Simulation summary

Ta₂WAl (space group P4/mmm) | r2SCAN meta-GGA | phonon contribution to the basal-plane electrical resistivity at 300 K 20.54 micro-ohm cm | ρph(300 K) along c 37.01 micro-ohm cm | λe-ph 0.264 | electronic MFP λe (T = 300 K) 8.224 nm
CoPtSi4 (space group P4/mmm), at 6 GPa | r2SCAN meta-GGA | phonon contribution to the basal-plane electrical resistivity at 300 K 12.64 micro-ohm cm | ρph(300 K) along c 17.08 micro-ohm cm | λe-ph 0.353 | electronic MFP λe (T = 300 K) 12.63 nm
YZrB₄ (space group P6/mmm) | r2SCAN meta-GGA | phonon contribution to the basal-plane electrical resistivity at 300 K 8.407 micro-ohm cm | λe-ph 0.280 | electronic MFP λe (T = 300 K) 15.51 nm
Hf₂MoPt (space group P4/mmm) | r2SCAN meta-GGA | phonon contribution to the basal-plane electrical resistivity at 300 K 15.04 micro-ohm cm | ρph(300 K) along c 22.30 micro-ohm cm | λe-ph 0.393 | electronic MFP λe (T = 300 K) 8.176 nm
Ti₃VAl₂N₂ (space group P3m1) | r2SCAN meta-GGA | phonon contribution to the basal-plane electrical resistivity at 300 K 24.98 micro-ohm cm | ρph(300 K) along c 84.37 micro-ohm cm | λe-ph 0.371 | electronic MFP λe (T = 300 K) 5.284 nm
Zr₂RuZn (space group P4/mmm) | r2SCAN meta-GGA | phonon contribution to the basal-plane electrical resistivity at 300 K 27.44 micro-ohm cm | ρph(300 K) along c 26.31 micro-ohm cm | λe-ph 0.257 | electronic MFP λe (T = 300 K) 9.292 nm
HfNbP₂ (space group R3m) | r2SCAN meta-GGA | phonon contribution to the basal-plane electrical resistivity at 300 K 45.87 micro-ohm cm | ρph(300 K) along c 38.54 micro-ohm cm | λe-ph 0.682 | electronic MFP λe (T = 300 K) 3.337 nm
PdIn₂ (space group I4/mcm) | r2SCAN meta-GGA | phonon contribution to the basal-plane electrical resistivity at 300 K 13.55 micro-ohm cm | ρph(300 K) along c 20.35 micro-ohm cm | λe-ph 0.632 | electronic MFP λe (T = 300 K) 8.621 nm
TaCuPtPd (space group I4̄m2) | r2SCAN meta-GGA | phonon contribution to the basal-plane electrical resistivity at 300 K 51.52 micro-ohm cm | ρph(300 K) along c 158.9 micro-ohm cm | λe-ph 0.896 | electronic MFP λe (T = 300 K) 2.850 nm
La₂CdAl₇ (space group P4mm) | r2SCAN meta-GGA | phonon contribution to the basal-plane electrical resistivity at 300 K 33.79 micro-ohm cm | ρph(300 K) along c 42.61 micro-ohm cm | λe-ph 0.472 | electronic MFP λe (T = 300 K) 5.290 nm
LaZr₃Al₈ (space group P3m1) | r2SCAN meta-GGA | phonon contribution to the basal-plane electrical resistivity at 300 K 43.19 micro-ohm cm | ρph(300 K) along c 50.43 micro-ohm cm | λe-ph 0.212 | electronic MFP λe (T = 300 K) 7.578 nm
Ta2Mo (space group C2/m) | DFT (PBEsol) (remark: doubtful: it relaxed to a cell whose proportions differ from the given one's by over 8%) | phonon contribution to the basal-plane electrical resistivity at 300 K 8.917 micro-ohm cm | ρph(300 K) along c 15.06 micro-ohm cm | λe-ph 0.594 | electronic MFP λe (T = 300 K) 7.553 nm
Ba₃Sr (space group I4/mmm) | DFT (PBEsol) | phonon contribution to the basal-plane electrical resistivity at 300 K 77.39 micro-ohm cm | ρph(300 K) along c 74.27 micro-ohm cm | λe-ph 0.344 | electronic MFP λe (T = 300 K) 4.592 nm
LaPtP (space group P6̄m2) | r2SCAN meta-GGA | phonon contribution to the basal-plane electrical resistivity at 300 K 62.14 micro-ohm cm | ρph(300 K) along c 82.74 micro-ohm cm | λe-ph 0.315 | electronic MFP λe (T = 300 K) 5.960 nm
ZrTiB₄ (space group P6/mmm) | r2SCAN meta-GGA | phonon contribution to the basal-plane electrical resistivity at 300 K 5.285 micro-ohm cm | λe-ph 0.117 | electronic MFP λe (T = 300 K) 42.01 nm
HfMg (space group P4/nmm) | DFT (PBEsol) | phonon contribution to the basal-plane electrical resistivity at 300 K 15.35 micro-ohm cm | ρph(300 K) along c 31.40 micro-ohm cm | λe-ph 0.278 | electronic MFP λe (T = 300 K) 13.34 nm
Rh₂CuSi₂ (space group P4/mbm) | DFT (PBEsol) (remark: doubtful) | phonon contribution to the basal-plane electrical resistivity at 300 K 22.91 micro-ohm cm | ρph(300 K) along c 28.88 micro-ohm cm | λe-ph 0.299
TiTaC₂ (space group P4mm) | r2SCAN meta-GGA | phonon contribution to the basal-plane electrical resistivity at 300 K 18.87 micro-ohm cm | ρph(300 K) along c 17.26 micro-ohm cm | λe-ph 0.561 | electronic MFP λe (T = 300 K) 5.691 nm
NbZn₂Ga (space group P4/mmm) | r2SCAN meta-GGA | phonon contribution to the basal-plane electrical resistivity at 300 K 6.872 micro-ohm cm | ρph(300 K) along c 7.615 micro-ohm cm | λe-ph 0.141 | electronic MFP λe (T = 300 K) 25.32 nm
HfPd2Si (space group P63/mmc), on the lattice of HfPd2Al | DFT (PBEsol) | phonon contribution to the basal-plane electrical resistivity at 300 K 32.34 micro-ohm cm | ρph(300 K) along c 113.6 micro-ohm cm | λe-ph 0.691 | electronic MFP λe (T = 300 K) 4.629 nm
HfZrInAl (space group P4mm), at the lattice parameters of HfTiInAl | r2SCAN meta-GGA | phonon contribution to the basal-plane electrical resistivity at 300 K 12.99 micro-ohm cm | ρph(300 K) along c 54.85 micro-ohm cm | λe-ph 0.394 | electronic MFP λe (T = 300 K) 7.154 nm
ZrTiN2 (space group R-3m) | r2SCAN meta-GGA | phonon contribution to the basal-plane electrical resistivity at 300 K 20.11 micro-ohm cm | ρph(300 K) along c 19.05 micro-ohm cm | λe-ph 0.827 | electronic MFP λe (T = 300 K) 3.650 nm
W₄Rh (space group R3̄m) | r2SCAN meta-GGA | phonon contribution to the basal-plane electrical resistivity at 300 K 53.76 micro-ohm cm | ρph(300 K) along c 39.34 micro-ohm cm | λe-ph 1.084 | electronic MFP λe (T = 300 K) 1.934 nm
HfZrSnC (space group P3̄m1) | r2SCAN meta-GGA (remark: doubtful) | phonon contribution to the basal-plane electrical resistivity at 300 K 13.62 micro-ohm cm | λe-ph 0.360 | electronic MFP λe (T = 300 K) 9.154 nm
ZrNb₂Si₂ (space group P4/mbm) | r2SCAN meta-GGA | phonon contribution to the basal-plane electrical resistivity at 300 K 31.73 micro-ohm cm | ρph(300 K) along c 19.61 micro-ohm cm | λe-ph 0.174 | electronic MFP λe (T = 300 K) 12.23 nm